Formula	Symmetry	Case	Functional	Surface energy [J/m2]
KSrPS4(210) surface	Pnma	K-terminated, with S beneath	r2SCAN+rVV10	0.30